Calculated properties

Compound	Symmetry	Case	Functional	Result
trigonal InSiCN	P3m1	-	PET-OMAD-S (machine-learned potential)	elastic stiffness coefficient c44 82.17 GPa; ν (Hill average) 0.252; empirical-model Hv 15.18 GPa; speed of sound (longitudinal, polycrystalline) 7.375 km/s; polycrystalline transverse sound velocity 4.247 km/s; Debye temperature (elastic) 603.6 K
ScInOSe2	P4/nmm	-	r2SCAN+D3(BJ)-ATM	calculated energy gap 0.00 eV
orthorhombic Mg2Cu3PtZn6	Imm2	-	DFT-r2SCAN	D(E) averaged from about 0.4 eV below to about 0.4 eV above E_F 0.327 states/eV per atom; highest Gamma-point phonon wavenumber of the calculated cell 308.0 cm^-1
rhombohedral Sr2FeAgO6	R-3	-	DFT-PBEsol	wavenumber of the lowest-lying optical phonon at the Brillouin zone centre (negative if imaginary) 32.33 cm^-1
hexagonal CrSnO2	P63/mmc	-0.75% biaxial strain in the (11-20) plane	r2SCAN+rVV10	net magnetic moment μ 0.74 μB per atom
monoclinic ScHfZr3	Cm	-	DFT-r2SCAN	D(E) averaged from about 0.4 eV below to about 0.4 eV above E_F 1.363 states/eV per atom; highest Gamma-point phonon wavenumber of the calculated cell 200.3 cm^-1; E_mix (ref. ScZr4 and ScHf4, both I4/m) 0.574 meV per atom
Mo2NiGa	F-43m	-	PET-OMat-S (machine-learned potential)	volume 14.4 Å³ per atom
cubic Rb3VSe4	I-43m	-	rVV10	E_form -1.04 eV/atom